First-principles data

1. Mg3ZrPt4 (space group No. 51): r²SCAN atomic volume 16.4 Å³/atom
2. C12H8FeN4S2 (space group C2/c): r²SCAN+rVV10 electron effective mass me* along the b direction 0.81 m₀, electron effective mass at 11° from the c axis 2.5 m₀, electron mass in a direction 11° away from the perpendicular to the b–c plane 9.8 m₀